Simulation summary

According to SevenNet-l3i5 (machine-learned potential), a Pd-on-Ni substitution (8-fold site) in tetragonal TiNi$_3$Y$_2$Ge$_4$ in #115 (site fraction 1/12) has an energy of substitution of -0.61 eV.
At the DFT-r2SCAN level, tetragonal Pt$_4$Rh$_4$Mo(100) in #139 (t$_{film}$ = 8.2 Å) shows a ⟨d$_{NN}$⟩ of 2.649 Å, a slab thickness between the outermost nuclei of 6.747 Å and a closest atom–atom distance of 2.603 Å.
At the PBEsol+D3 level, tetragonal ordered ZnS$_{0.25}$Te$_{0.75}$(100) in #121 (t$_{film}$ = 5.9 Å) (remark: doubtful: it includes the strain energy of another functional's geometry) shows an E$_{surf}$ of 0.38 J/m2.
According to HISS, tetragonal InK$_4$Br$_5$ in #87 has a calculated E$_{gap}$ of 3.95 eV.